formula, space group, case, theory, remark, result
isoferroplatinum (FePt3), -, (111) slab, r2SCAN, "on (111), S next to Fe and Pt, H to Pt", r2SCAN dissociative adsorption energy of H2S (adjacent fragments) -2.19 eV
yttrium aluminum chromium oxide Y8Al7CrO24, "P-1, triclinic", -, r²SCAN0, -, formation enthalpy -3.7 eV per atom
Ca3Pd2, R-3, -, r2SCAN, -, shear modulus 20 GPa; Young's modulus (Y) 51 GPa
N1 O4 Pr1, "Aem2, orthorhombic", -, r²SCAN+D4, 4f moments left out, total magnetic moment per atom 0.0 μB per atom
S2 Se2 Ta1 Tl3, "Fmm2, orthorhombic", -, r2SCAN, -, mass density 6.93 g cm⁻³; decomposition energy (negative if stable) -1 meV per atom; atomisation energy per atom 3.91 eV per atom
N1 Nb3 Si1, "Cmcm, orthorhombic", -, r²SCANh, -, calculated E_g 0.0 eV
B2 Mg1 O5 Zn1, "P-1, triclinic", -, HSE06, -, formation enthalpy -2.4 eV per atom
hafnium cobalt copper germanide Hf2CoCuGe2, "Pmc21, orthorhombic", -, "r²SCAN, with faces that a learned potential relaxed and DFT didn't", -, 5 nm particle formation energy from slabs optimized with a machine learning potential rather than DFT -0.313 eV per atom
NaInSn2, P212121, -, r2SCAN, -, shear modulus 20 GPa; Young's modulus (Y) 51 GPa
lanthanum silver gold sulfide La20Ag3AuS32, "I-4, tetragonal", -, DD-r²SCANH with spin-orbit coupling, -, calculated E_g 2.2 eV
Sr2PdAl, R3m, -, optB86b-vdW, -, mass density 3.85 g cm⁻³; decomposition energy (negative if stable) 36 meV per atom; electronic DOS g(E_F) 0.84 per eV per atom
Sb1 Sn4 Te3, "I4/mmm, tetragonal", (105) slab, r²SCAN+rVV10, -, surface energy γ 0.4 J/m2
thallium lead selenide TlPb2Se3, "Immm, orthorhombic", (010) slab, r²SCAN+rVV10, -, vacuum work function 4.7 eV
Zr2Pd intermetallic, "Fd-3m, cubic", (311) slab, r²SCAN+rVV10, -, surface energy γ 2.0 J/m2
Ca4 N2 S1, "Pnma, orthorhombic", "(010) slab, atoms: as cut", r²SCAN+rVV10, -, semilocal ionization energy 4.02 eV; E_vac − E_CBM (semilocal DFT) 1.61 eV
Li4 Mn3 O16 Sb2 V3, "P1, triclinic", -, r²SCAN+U, the magnetic order is undecided, total magnetic moment per atom 0.2 μB per atom